Simulation summary

We ran RPBE//r2SCAN+rVV10 on the reaction O-Co(iPr-amd)* + NH3 → O-Co(NH2)* + HiPr-amd (co-reactant's ligand exchange; following O-H* + Co(iPr-amd)2 → O-Co(iPr-amd)* + HiPr-amd; the grafted Co is bonded to one O and one OH of the surface; iPr-amd = N,N'-diisopropylacetamidinato) on OH-terminated α-cristobalite SiO<sub>2</sub>(101), 4.9 single SiOH/nm² (1.63 nm² cell) (remark: r2SCAN+rVV10 missed its lab check on barriers; a barrierless path may exist; the reference surface isn't in its lowest form; the reference surface relaxed to a lower form) and found that its activation barrier from the adsorbed state is 0.65 eV, its relative energy of the transition state (zero = separated reactants) is 0.13 eV, its activation energy of the reverse reaction starting from the adsorbed products is 0.18 eV and its ΔE‡_overall, largest rise from any state to a subsequent one, desorption step included is 0.65 eV. When the band of the bend of CH bonded to two C, Ir and Pt (mixed with the C-C stretch of CH bonded to two C and Pt; C-C stretch of CH2 bonded to C and Ir; the 3rd highest in wavenumber of 5 such; one mode per cell) at the reacting site after the step Pt(MeCp)Me3 → C9H15Pt* + H* (Pt(MeCp)Me3 dissociates at a C-H bond of the ring's methyl) on clean (111) surface of iridium (1.0 nm² cell) is calculated with r2SCAN+rVV10 (remark: such values missed their lab check in r2SCAN+rVV10; the product may have lower forms), the harmonic frequency is 1195 1/cm.